Calculated properties

r2SCAN+rVV10 predicts that P replacing Se (P_Se) in MnHgC4N4Se4 in #1 (1 in 8) has a highest spin magnetic moment among all atomic sites of 4.114 Bohr magnetons. DFT-r2SCAN predicts that PbFCl-type NdSF(100) surface (9.7 Å film) has a highest spin magnetic moment among all atomic sites of 3.004 Bohr magnetons. HISS gives the (110) face of K2NiO2 (potassium nickel oxide) in #139 (8.3 Å film) a highest spin magnetic moment among all atomic sites of 1.516 Bohr magnetons. DFT-r2SCAN gives the neutral Sb vacancy (V_Sb) (4-fold site) in RbMg4Sb3 (rubidium magnesium antimonide) in #123 (32-atom cell) a highest spin magnetic moment among all atomic sites of 0.085 Bohr magnetons. DFT-PBEsol gives HNiOCl in P63mc a highest spin magnetic moment among all atomic sites of 1.525 Bohr magnetons. DFT (LDA) gives a sheet of AgCrP2S6 in P2/c (1 layer) (remark: not the ground state) a highest spin magnetic moment among all atomic sites of 3.194 Bohr magnetons. DFT-PBEsol predicts that Sc replacing Np (Sc_Np) in a sheet of NpSeO5 (1 in 4) (remark: doubtful) has a highest spin magnetic moment among all atomic sites of 0.000 Bohr magnetons. DFT-HSE06 gives an atomically thin sheet of MnGeS4 in #12 (2 layers) a highest spin magnetic moment among all atomic sites of 3.375 Bohr magnetons. DFT-r2SCAN predicts that Ti5V3O16 in P1 has a highest spin magnetic moment among all atomic sites of 0.822 Bohr magnetons and an energy relative to the composition-weighted average of TiO2 and VO2 in their Pbca forms of 12.57 meV per atom. HLE16 predicts that VGeO4 in #82 has a highest spin magnetic moment among all atomic sites of 1.223 Bohr magnetons. r2SCAN+rVV10 gives intermetallic Fe2CoNi(11-20) surface in #160 (4.9 Å film) a highest spin magnetic moment among all atomic sites of 3.220 Bohr magnetons. HSE12s predicts that the (001) surface of Ca2RhF8 in C2/m (8.5 Å film) has a highest spin magnetic moment among all atomic sites of 0.707 Bohr magnetons.